DFT results

| Formula | Space group | System | Functional | Result |
|---|---|---|---|---|
| ZrTe2 | P-3m1, #164 | - | optB88-vdW | density of states within about 0.2 eV of the Fermi level 0.329 states/eV per atom; mean Fermi velocity 5.236 10⁵ m/s |
| ordered Sn0.5Ge0.5Se0.5Te0.5 | P4mm, #99 | - | optB88-vdW | volume 28.8 Å³/atom |
| Na2HCl | R-3m, #166 | - | DFT (PBE) | static dielectric constant 10.1 |
| Fe4Co3Ni | Cmmm, #65 | -1.5% biaxial strain in the (001) plane | DFT (PBE) | density of states within about 0.2 eV of the Fermi level 1.024 states/eV per atom; spin polarisation near the Fermi level -72.53 %; largest spin moment on one atom 2.663 μB |